* orthorhombic Hg1 Se4 Te1 Zn4 (space group #44): AM05 mean electron mass 0.06 electron masses
* (110)-oriented tetragonal LaVO4 surface (space group #141), 10.5 Å thick layer: r²SCAN electron affinity 4.17 eV
* (110)-oriented L21 Ni2MnSn surface, 4.2 Å thick layer: GGA-PBEsol density of states within about 0.2 eV of the Fermi level 0.784 states/eV per atom, spin polarisation near the Fermi level -18.80 %, largest spin moment on one atom 3.691 μB
* Ga3PAsSb (space group P3m1), (11-20) surface, 8.1 Å film: GGA-PBEsol mean distance to the nearest neighbour 2.423 Å, distance between the film's outermost nuclei 7.200 Å, shortest distance between two atoms 2.321 Å
* (110)-oriented orthorhombic Ga2 In1 P3 surface (space group #36), 7.7 Å thick layer: WC theoretical band gap 1.79 eV
* LiRuIn2 (space group Fm-3m): r2SCAN+D3(BJ) density of states within about 0.4 eV of the Fermi level 0.443 states/eV per atom
* Os3Sn15O14 (space group Cm), neutral O vacancy (site 6 of 10), 32-atom cell, from the pure elements: r²SCAN defect formation energy 3.81 eV
* cubic Nb1 Ta1 (space group #221): GGA-PBE volume 18.2 Å³ per atom